DFT-r2SCAN predicts that Ni5PtB6 (Cm) has a lowest zone-center optical phonon frequency (negative if imaginary) of 131.3 1/cm.
PET-MAD-S 1.6 (machine-learned potential) gives ordered CdSiP0.5Sb0.5As (No. 5) (-1% uniaxial strain along [010]) a lowest zone-center optical phonon frequency (negative if imaginary) of 49.07 1/cm.
SevenNet-0 (machine-learned potential) gives InLi5F8 (No. 119) a lowest zone-center optical phonon frequency (negative if imaginary) of -34.38 1/cm.
DFT-r2SCAN predicts that CdBeO2 (No. 122) (at 6 GPa) has a lowest zone-center optical phonon frequency (negative if imaginary) of 125.3 1/cm, a mean high-frequency relative permittivity of 4.223, a long-wavelength index of refraction (isotropic average) of 2.055 and a birefringence n_∥ − n_⊥ relative to the optic axis of -0.012.
DFT-PBEsol gives Zr2P2O (No. 12) (-3% biaxial strain in the (100) plane, other dimensions held) a lowest zone-center optical phonon frequency (negative if imaginary) of 114.3 1/cm.
DFT-PBEsol gives Cd2Mg4TeSe5 (No. 1) (+2% uniaxial strain along [001], other dimensions held) a lowest zone-center optical phonon frequency (negative if imaginary) of 41.21 1/cm, a mean high-frequency relative permittivity of 5.722 and a long-wavelength index of refraction (isotropic average) of 2.392.
PET-OMAD-S (machine-learned potential) predicts that SnTi2 (No. 139) has a lowest zone-center optical phonon frequency (negative if imaginary) of 186.8 1/cm.
SevenNet-0 (machine-learned potential) predicts that Cd3Se2Te (No. 156) (+1.5% biaxial strain in the (0001) plane) has a lowest zone-center optical phonon frequency (negative if imaginary) of 18.42 1/cm.